Simulation summary

Zr4N3S (P63/mmc) | r²SCAN | (ρλ)_max (worst transport axis): 29.3 ×10⁻¹⁶ Ω m²
ZnAuCu2Mg2Sc2 (P-4m2, No. 115) | r²SCAN | (ρλ)_max (worst transport axis): 11.7 ×10⁻¹⁶ Ω m²
AlZnRh4Sc2 (P4/mmm, No. 123) | r²SCAN | (ρλ)_max (worst transport axis): 15.0 ×10⁻¹⁶ Ω m²
AlAg3 (I4/mmm, No. 139) | r²SCAN | (ρλ)_max (worst transport axis): 8.78 ×10⁻¹⁶ Ω m²
Sc2AgIn5 (Pbam) | r²SCAN | (ρλ)_max (worst transport axis): 21.0 ×10⁻¹⁶ Ω m²
TlHg3Ba4 (I4/mmm, No. 139) | r²SCAN | (ρλ)_max (worst transport axis): 20.5 ×10⁻¹⁶ Ω m²
BaRh5As2 (Immm) | r²SCAN | (ρλ)_max (worst transport axis): 23.6 ×10⁻¹⁶ Ω m²
Sn3HfLa (P63/mmc, No. 194) | r²SCAN | (ρλ)_max (worst transport axis): 42.5 ×10⁻¹⁶ Ω m²
MnPbAg2Br8 (P2/m, No. 10) | r2SCAN+U+rVV10 | (ρλ)_max (worst transport axis): 213 ×10⁻¹⁶ Ω m² | transport spin polarisation: 36 %
Y2Pd3Sn5 (Cmc21) | r²SCAN | (ρλ)_max (worst transport axis): 62.8 ×10⁻¹⁶ Ω m²
Cr4PuSe8 (R-3m) | r²SCAN | (ρλ)_max (worst transport axis): 196 ×10⁻¹⁶ Ω m² | transport spin polarisation: 100 %
In2TcTh6 (P-62m, No. 189) | r²SCAN | (ρλ)_max (worst transport axis): 28.4 ×10⁻¹⁶ Ω m²